Calculated properties

Task: estimate the DFT (r2SCAN) result for an excess Mo atom in non-crystalline GeS<sub>2</sub> (charge +2, Fermi level at mid-gap, mean over cells' lowest sites) (remark: not checked against measurements; a learned potential made the glass; the guest binds to a flaw of the glass in some cells; charge or spin leaves the guest in some cells; an electronic state is unsure).
Answer: heat of solution relative to bulk Mo 1.19 eV and solution energy relative to a free Mo atom -4.43 eV

Task: estimate the PBEsol on HSE06 geometries result for a silicon–germanium defect pair (Si<sub>Zr</sub>–Ge<sub>Zr</sub>) in monoclinic zirconium(IV) oxide (charge +1, spin 1/2, about C1 symmetry, nucleus: O with 3 Zr at 2.12 to 2.25 Å and 1 O at 2.14 Å, with the most spin).
Answer: Fermi contact hyperfine coupling a<sub>iso</sub> of ¹⁷O -53.1 MHz, anisotropic part b of the ¹⁷O hyperfine interaction (A∥ = a<sub>iso</sub> + 2b) -77.0 MHz, ¹⁷O nuclear quadrupole coupling e²Qq/h -6.81 MHz and Voronoi spin population of the atom 0.496 electrons

Task: estimate the HISS + transition-state theory with a kT/h prefactor result for near-interface V_N, Si<sub>3</sub>N<sub>4</sub> on the polar faces of Al<sub>0.25</sub>Ga<sub>0.75</sub>N (3.9 Å into the Al0.25Ga0.75N from interface 1, the metal face, (0001), of Al0.25Ga0.75N against Si3N4, total charge +1, reaction: the N vacancy + H2 → 2 H on its cations) (remark: one path at one site in one model; not checked against measurements).
Answer: log10 k<sub>r</sub> (s⁻¹, ZPE-corrected, T = 125 °C) -19.3 and log10 k<sub>r</sub> (s⁻¹, ZPE-corrected, T = 400 °C) -5.9

Q: What does DFT-PBEsol give for Hf at the Σ3 (110) twist grain boundary in bcc Mo (one solute atom per 0.84 nm²) (remark: the same calculation in r2SCAN missed its lab check)?
A: The solute segregation energy to the lowest-energy site from a substitutional site in bulk Mo (negative if bound) is 0.06 eV.

Q: What does rev-vdW-DF2//r2SCAN+rVV10 give for the reaction Zr* + 4 F* + 4 SiBr4(g) → Zr vacancy + ZrBr4(g) + 4 SiFBr3(g) at a top Zr atom (originally bonded to 6 F; already out on the surface, 6.4 Å from its lattice site) on fluorinated monoclinic ZrO2(-111), with 18.0 F per nm² (in a rebuilt form of the surface, 1.33 nm² cell) (remark: r2SCAN+rVV10 missed its lab check on which materials etch; the surface has many rebuilt forms, and lower ones may exist; the surface is metastable, as it has a lower form)?
A: The ΔE<sub>rxn</sub> per atom removed (overall reaction) is 0.94 eV.

Task: estimate the DFT (r2SCAN) result for a hydrogen–vacancy defect pair (H<sub>i</sub>–V<sub>Ge</sub>) in zinc-blende Si<sub>0.5</sub>Ge<sub>0.5</sub> (an ordered alloy, net spin 1 μB at charge 0 and 0 μB at charge -1) (remark: the same atoms are lower as another defect; the spin is unsure; a lower electronic state was found; the carrier changes its orbital on the way; from an extrapolated curve; such barriers missed their lab check, and real ones can be far lower).
Answer: ΔE<sub>b</sub> for electron capture, q = 0 (classical, from potential energy curves along the configuration coordinate) 0.03 eV, activation barrier for capture of an electron at charge 0, Marcus model 0.04 eV, classical thermal barrier for hole capture from the 1D configuration-coordinate model, starting charge state -1 0.00 eV and Marcus-theory energy barrier to hole capture, initial charge -1 0.00 eV

Task: estimate the r2SCAN+rVV10 on rescaled PBEsol geometries result for the (2-1-10) surface of Co [P63/mmc] (unreconstructed, terrace ending in a close pair of planes, vicinal to (10-10), second lowest-energy edge termination in PBEsol, whose least coordinated atom is Co with 5 neighbours) (remark: not checked against measurements; a single point with large forces left, so relaxing it would change the energy).
Answer: γ<sub>surf</sub> 3.30 J/m2
When Co (Fm-3m) is measured, the mean surface energy is 1.95 J/m² (solid-vapour, near melting point).

Q: What does PBEsol on HSE06 geometries give for a hafnium–boron defect pair (Hf<sub>Al</sub>–B<sub>Al</sub>) in wurtzite aluminium nitride [P6<sub>3</sub>mc] (charge 0, spin 1/2, about C1 symmetry, nucleus: Al with 4 N at 1.88 to 1.95 Å, 2.87 Å from the atom with the most spin) (remark: the sign means little, as η is near 1)?
A: The ²⁷Al quadrupolar coupling constant is 3.93 MHz.

Q: What does DFT (r2SCAN) give for an O atom (bonded to 2 Ga and 2 Zn at 1.88 to 2.26 Å) in amorphous Ga-Zn oxide (Ga:Zn = 1:1) (defect-free, quenched sample 5) (remark: such values missed their lab check; a learned potential made the glass)?
A: The ¹⁷O QCC (C_Q) is 4.15 MHz and the η<sub>Q</sub> is 0.09.

Task: estimate the hybrid DFT (HSE06) result for a vacancy of Zr in ZrSiO4 [I41/amd] (net spin 1 μB at charge +1 and 0 μB at charge 0) (remark: such energies were too low in their lab check).
Answer: vertical emission energy for recombination of a conduction band electron with the defect in charge state +1 3.84 eV and vertical excitation energy from the VBM to the defect level, initial charge state +1 2.62 eV

Task: estimate the LC-ωPBE-D3(BJ)/SMD//B3LYP-D4 result for HCl-induced Sn–N bond rupture in the oxidized tin nitride surface model Sn(OH)<sub>3</sub>-NHSn(OH)<sub>3</sub> under aqueous conditions (3 further explicit waters, etchant at 1 mol/L, its parts already together, a path on which the metal first binds the new group) (remark: this method missed its lab check; includes the metal's uptake of water; the metal may hold too few waters; forms with a further bridge, which can be much lower, were left out).
Answer: ΔG(separated reactants → intermediate) at 25 °C, with the bond still intact and a new ligand other than water on the metal -145.6 kJ mol⁻¹ and relative Gibbs energy of the post-reaction complex (25 °C, separated reactants as zero) -156.1 kJ mol⁻¹

Q: What does r2SCAN+rVV10 give for one NO molecule in a-SiBCN (8 at.% H, Si<sub>28</sub>B<sub>24</sub>N<sub>54</sub>C<sub>8</sub>H<sub>10</sub> supercell) (at one cell's bottleneck, in a ring of 8 Si, 3 B and 11 N atoms, centred 1.95 Å from the nearest atom of the undisturbed glass, closest contact O to H 2.00 Å) (remark: not checked against measurements; the glass is a bond-switching model; the search can miss sites where the gas takes an electron or reacts; for the intact gas, which may also react with the glass; counted from a lower form of the glass)?
A: The migration barrier from the lowest-energy site to the highest saddle point on the most favorable path through the glass is 1.19 eV.

Q: What does r2SCAN on HSE06 geometries give for a tin–manganese defect pair (Sn<sub>Ga</sub>–Mn<sub>Ga</sub>) in wurtzite gallium mononitride [P6<sub>3</sub>mc] (charge 0, spin 5/2, about C1 symmetry, nucleus: Sn with 4 N at 2.00 to 2.05 Å, part of the defect, 3.24 Å from the atom with the most spin) (remark: the isotropic part lacks core polarization)?
A: The ¹¹⁹Sn isotropic hyperfine parameter is -33.4 MHz and the A<sub>dip</sub>(¹¹⁹Sn) (A∥ = A<sub>iso</sub> + 2A_dip) is -1.17 MHz.

Task: estimate the hybrid DFT (HSE06) result for Hf on Si's site next to interstitial F in α-quartz SiO2 [P3221] (net spin 1 μB at charge 0 and 0 μB at charge -1, in a metastable form at charge 0) (remark: such energies were too low in their lab check).
Answer: vertical emission energy for recombination of a conduction band electron with the defect in charge state 0 3.81 eV, vertical photoionization energy for electron emission from charge state -1 7.37 eV, vertical emission energy for radiative hole capture at charge state -1 0.45 eV and vertical excitation energy from the VBM to the defect level, initial charge state 0 4.01 eV

Task: estimate the r2SCAN on r2SCAN+rVV10 geometries result for a surface Zn atom (bonded to 3 O, and to O of the adsorbate; 1.2 Å below the adsorbate-free surface's top heavy atom; one of 2 alike) beside intact adsorbed HCOOH on (0001) face of wurtzite-structure ZnO after hydroxylation, carrying 5.6 OH bridges per nm² (coverage 0.92 per nm²) (remark: the slab has an unscreened polarization field; at best metastable, as a reacted form is lower; a bond of the surface opens).
Answer: ground-state partial charge on Zn from Bader analysis 1.31 e, Bader charge on core-ionised Zn, counting the hole's positive charge 1.90 e and spread of initial-state Zn 2p3/2 binding-energy shifts over like sites (maximum minus minimum) 0.30 eV

Q: What does HISS give for a V_N–H pair near the Al<sub>2</sub>O<sub>3</sub>/GaN(0001) heterointerface (1.5 Å into the GaN from interface 1, the Ga face, (0001), of GaN against Al2O3) (remark: one site in one model; shallow levels aren't counted; the passivant doesn't stay bonded at the defect; includes a wider rearrangement of the stack; its depth differs with its charge)?
A: The q(E<sub>F</sub> = E<sub>VBM</sub>), GaN is 4 e and the lowest-energy charge state with the Fermi level at the GaN CBM is 0.00 e.

Task: estimate the r2SCAN with half a core hole result for an O atom (neighbours Ga at 1.82 Å (which has 4 O), Ga at 1.94 Å (5 O), In at 2.05 Å (5 O)) in amorphous In-Ga-Zn oxide (In:Ga:Zn = 1:2:1) (defect-free, quenched sample 7, 1 eV broadening, energy scale calibrated to ZnO's measured peak) (remark: such values missed their lab check; a learned potential made the glass).
Answer: O K-edge absorption onset at a cross section of 0.25 Mb 532.38 eV, centre of gravity of the oxygen K-edge X-ray absorption spectrum over 528–548 eV 539.24 eV, O K-edge XANES peak energy (peak 1 of 3) 535.1 eV, absorption peak position E<sub>peak</sub> at the O K edge (peak 2 of 3) 538.3 eV and hν at O K-edge XAS peak 3 of 3 542.4 eV

Q: What does harmonic transition-state theory on RPBE//rev-vdW-DF2 give for the dissociation of adsorbed N<sub>2</sub>H<sub>4</sub> into adsorbed NH<sub>2</sub>NH and H on Ir(111) at an EtCp precoverage of 1.2 nm⁻² (1.61 nm² cell)?
A: The log10 k<sub>f</sub>(200 °C) in s⁻¹ is 3.8, the log10 k<sub>f</sub>(300 °C) in s⁻¹ is 5.2, the log10 k<sub>f</sub>(400 °C) in s⁻¹ is 6.2 and the log10 of the site-normalized backward rate constant in s⁻¹ at unit coverages, 300 °C is 6.7.

Q: What does r2SCAN on r2SCAN+rVV10 geometries give for a C atom (bonded to H and 2 C; one of 3 alike) of intact adsorbed pyridine on amorphous Si<sub>3</sub>N<sub>4</sub> slab with 4.3 F/nm² and 4.3 NH/nm² on its surface (coverage 0.86 per nm²) (remark: one small patch, and a learned potential made the glass; the surface is metastable, as it has a lower form)?
A: The ground-state partial charge on C from Bader analysis is 0.14 e and the spread of initial-state C 1s binding-energy shifts over like sites (maximum minus minimum) is 0.32 eV.

Task: estimate the harmonic transition-state theory on r2SCAN+rVV10//rev-vdW-DF2 result for the reaction Co(cyclo[C(CHCH3)CHCHCHCH])* → Co* + cyclo[C(CHCH3)CHCHCHCH]* on Co/Si-terminated CoSi2(110) (remark: the same calculation in rev-vdW-DF2 missed its lab check on barriers).
Answer: log10 of the site-normalized backward rate constant in s⁻¹ at unit coverages, 300 °C 3.3

Task: estimate the DFT (r2SCAN) result for an In atom (bonded to 5 O; 3.78 Å from the defect) at an O vacancy (charge +2; the missing O was bonded to 1 Ga and 3 Zn; nearest metals Zn at 2.2 Å, Ga at 2.2 Å, Zn at 2.2 Å, Zn at 2.6 Å and Ga at 3.2 Å) in amorphous In-Ga-Zn-O (In:Ga:Zn = 2:1:3) (remark: not checked against measurements; a learned potential made the glass; includes a lasting rearrangement of the glass; without the cell's charged background, about 0.2 eV higher per unit of positive charge; with the core hole its sign may differ).
Answer: In 1s binding energy shift in the initial-state approximation, relative to the In mean in the pristine film -0.04 eV and defect-induced initial-state shift in the In 1s binding energy of the same atom -0.04 eV

Task: estimate the HSE06 ΔSCF on r2SCAN+rVV10 geometries result for a C atom (in C5HF6O2; bonded to O and 2 C; one of 2 alike) of reacted hexafluoroacetylacetone (enol) (split into C5HF6O2 (on Hf) and H (on O)) on hydroxylated monoclinic HfO2(-111), with 2.3 terminal OH, 2.3 bridging OH and 2.3 H2O per nm² (coverage 0.76 per nm²) (remark: its lab check passed, but had no case like this; other products may be lower; less sure, as electrons probably drifted into a level that the hole pulls down).
Answer: E<sub>B</sub>(C 1s) (adsorbate-free surface E<sub>vac</sub> = 0, calibrated to one experimental line) 292.76 eV

Q: What does B3LYP-D4/C-PCM give for the second transition state in the aqueous cleavage of the Si-O bond of Si(OH)2F-OSi(OH)3 (a cluster model of SiO2) by HF2⁻ (1 further explicit water, etchant at 1 mol/L, associative path; at this point: Si-O breaks and H transfer)?
A: The length of the Si–O bond to the leaving group is 1.987 Å and the magnitude of the imaginary frequency ν‡ is 139 cm-1.

Q: What does ωB97M-V/SMD//B3LYP-D4 with no outer waters give for [WOF<sub>4</sub>(OH)]²⁻ in aqueous solution (octahedral, doublet)?
A: The E<sub>HOMO</sub> is -7.076 eV, the energy of the lowest unoccupied molecular orbital (which may be diffuse) is 1.085 eV, the continuum solvation free energy ΔG<sub>solv</sub> is -862.8 kJ mol⁻¹ and the dipole moment μ about the centre of mass is 3.01 D.